MgZnO2 [#115], silver replacing magnesium (Ag_Mg), 1 out of 8 by PET-OMat-S (machine-learned potential) -> ΔE_sub 6.09 eV
SrPt2 [Fd-3m], Pd substituting for Pt, 1 in 16 by GGA-PBE -> ΔE_sub 0.32 eV